Au3Zn/ZnO (000-1) contact | r2SCAN with HSE06 band edges (remark: this method failed its lab check) | electron barrier 1.45 eV | hole barrier 1.05 eV